- Mg4Se3S [Cmmm]: r2SCAN+rVV10 D_calc 3.90 g cm⁻³, E_hull (compound itself excluded from the hull) 12 meV atom⁻¹, cohesive energy of the solid 3.82 eV atom⁻¹
- Sc2InB3 [R-3m]: r²SCAN D_calc 4.73 g cm⁻³, cohesive energy of the solid 5.47 eV atom⁻¹, N(EF) 0.39 per eV per atom
- ScNiB3 [P3m1]: r²SCAN D_calc 4.84 g cm⁻³, E_hull (compound itself excluded from the hull) 110 meV atom⁻¹, cohesive energy of the solid 5.99 eV atom⁻¹, N(EF) 0.32 per eV per atom
- K3NaSn4O6 [R3]: r2SCAN+rVV10 D_calc 4.36 g cm⁻³, E_hull (compound itself excluded from the hull) 46 meV atom⁻¹, cohesive energy of the solid 4.10 eV atom⁻¹